Crystal; Symmetry; Theory; Remark; Result
ordered Mg0.4Cd0.2Zn0.4Se; #160; PBEsol0; -; volume per atom 25 Å³/atom
InAsO4; #88; DFT (PBEsol); doubtful; hole conductivity effective mass (directional harmonic mean) 2.833 mₑ
ordered K0.5Na0.5Mg0.75Zn0.25P; #42; HSE06 hybrid DFT; -; calculated electronic band gap 2.0 eV
Si4GeSn3; Cmm2; v2-sregTM; -; calculated electronic band gap 0.0 eV